Computed values

## SnMgO₃ in P2₁/m, #11, +3% biaxial strain in the (001) plane, other dimensions held
r2SCAN+D3(BJ) results
remark: without LO-TO splitting
highest zone-center phonon frequency: 729 cm⁻¹

## Ir2Co4AlGa5 in I4/mmm
DFT (PBEsol) results
remark: without LO-TO splitting
highest zone-center phonon frequency: 348 cm⁻¹

## CdGeAsSb in Cc, #9
DFT-LDA results
remark: without LO-TO splitting
highest zone-center phonon frequency: 255 cm⁻¹

## La₃O₄I in P4/mmm, #123
SG4 results
remark: without LO-TO splitting
highest zone-center phonon frequency: 508 cm⁻¹

## BiBa₄AsO₈ in Cmmm, #65, -0.75% uniaxial strain along [100]
MACE-MPA-0 (machine-learned potential) results
remark: without LO-TO splitting
highest zone-center phonon frequency: 611 cm⁻¹

## MoPd3 in R-3m, +6.75% shear strain between [1-100] and [11-20]
DFT (PBEsol) results
remark: without LO-TO splitting
highest zone-center phonon frequency: 240 cm⁻¹

## Y2ZrN3 in P-3m1, at 4 GPa
r2SCAN meta-GGA results
remark: without LO-TO splitting
highest zone-center phonon frequency: 520 cm⁻¹

## AlPtSr₂ in R3m, #160, -2% uniaxial strain along [11-20]
DFT (PBEsol) results
remark: without LO-TO splitting
highest zone-center phonon frequency: 309 cm⁻¹